First-principles data

formula, space group, method, atomic volume [Å³/atom]
Cs3NaMo2O8, P-3m1, r2SCAN+rVV10, 19.8